Crystal  Space group  System  Method  Remark  Result
AlNbO₄  I-4m2  -  PET-OMat-S+D3(BJ) (machine-learned potential)  without LO-TO splitting  top zone-centre optical mode 701 cm⁻¹
CoGeSi  F-43m  -  N12  without LO-TO splitting  top zone-centre optical mode 299 cm⁻¹
BaMn₂Bi₂  I4/mmm  at 0.5 GPa  PBEsol+DMFT  -  largest long-lived d-shell local moment in the paramagnetic state 4.709 μB; instantaneous d-shell moment (maximum over sites) 4.743 μB
Sc₂Te₃  R-3c  -  r²SCAN  -  formation energy from the elements -1.42 eV atom⁻¹
Sn₂O₃  P2₁/c  -  GGA-PBEsol  without LO-TO splitting  top zone-centre optical mode 628 cm⁻¹
HfZrZnIn  I4/mmm  at 15 GPa  GGA-PBEsol  -  DOS near E_F (about ±0.2 eV) 0.710 states/eV per atom
ZrCuIn  P6₃mc  -  SevenNet-l3i5 (machine-learned potential)  doubtful: it relaxed to a cell whose proportions differ from the given one's by over 8%  formation energy from the elements -0.27 eV atom⁻¹
Nb₂ZnGa₅  Cmmm  -  MS1  -  DOS near E_F (about ±0.2 eV) 0.258 states/eV per atom